Hf₄GaSi in I422
functional: TPSS
density of states within about 0.4 eV of the Fermi level: 0.800 states/eV per atom

Mg2TiAl in F222
functional: PBEsol+SOC
density of states within about 0.4 eV of the Fermi level: 1.106 states/eV per atom
largest spin moment on one atom: 0.514 μB
largest orbital moment on one atom, in size: 0.017 μB

YInSc₂Te₂ in P4mm
functional: HSE06
density of states within about 0.4 eV of the Fermi level: 0.638 states/eV per atom

AlB₂ in P6/mmm
functional: HSE06
density of states within about 0.4 eV of the Fermi level: 0.105 states/eV per atom

Y2Sc4In2PN in I4/mmm
functional: HSE06
density of states within about 0.4 eV of the Fermi level: 0.425 states/eV per atom
shear modulus (Hill average): 59.57 GPa
Young's modulus (Hill average): 145.2 GPa
highest zone-centre vibration of the computed cell: 465.2 cm⁻¹
Poisson's ratio (Hill average): 0.219
longitudinal speed of sound in a polycrystal: 5.878 km/s

Pd₂Au₈InSn in P1̄
functional: PBEsol
density of states within about 0.4 eV of the Fermi level: 0.320 states/eV per atom
shear modulus (Hill average): 26.43 GPa
Young's modulus (Hill average): 75.03 GPa
highest zone-centre vibration of the computed cell: 154.2 cm⁻¹
energy of mixing from PdAu4In and PdAu4Sn in the C2/m structure: -1.014 meV/atom
Poisson's ratio (Hill average): 0.419

VP in P6̄m2
functional: vdW-DF-cx
remark: doubtful: the average over energy may be far from the value at the Fermi level itself, and can even change the other way
density of states within about 0.4 eV of the Fermi level: 0.494 states/eV per atom

Cu₂GeSTe₂ in Cm
functional: PBEsol+D3(BJ)
density of states within about 0.4 eV of the Fermi level: 0.312 states/eV per atom

TiRhAg₂Al₈ in P422, fixed TiRhCu₂Al₈ cell
functional: PBEsol+SOC
density of states within about 0.4 eV of the Fermi level: 0.461 states/eV per atom

NbRu in Pmmn
functional: HSE06
density of states within about 0.4 eV of the Fermi level: 0.937 states/eV per atom

PdRu₇Si₄ in I4̄2m
functional: PBEsol
density of states within about 0.4 eV of the Fermi level: 1.104 states/eV per atom

VMo2AlC2 in P63/mmc, on the lattice of TiMo2AlC2
functional: PBEsol
density of states within about 0.4 eV of the Fermi level: 0.638 states/eV per atom